First-principles data

clean GaAs(001)(2×4)-β2, neutral O atom on As's site, 2.55 nm² supercell | HSE06-D3(BJ)//r²SCAN+rVV10 (remark: r2SCAN+rVV10 missed its lab check; includes a rearrangement of the surface; the dopant has lost some of that site's bonds) | segregation energy from the seventh atomic layer to the top atomic layer (negative if favourable): -0.70 eV | segregation energy from the seventh atomic layer to the third atomic layer (a fourfold site) (negative if favourable): -0.61 eV | segregation energy from the seventh atomic layer to the third atomic layer (a threefold site next to one anion) (negative if favourable): -1.44 eV | segregation energy from the seventh atomic layer to the fifth atomic layer (negative if favourable): -0.33 eV